DFT results

HgGa4Sb4Se (No. 160), Ge_Ga center (site 4 of 4), 1/16 substitution
functional: r²SCAN
substitution energy E_sub: 1.20 eV